Calculated properties

zinc-blende SiC, Sn_C center by DD-RSH-CAM => emission FWHM at 300 K for electron capture in charge state +1 0.43 eV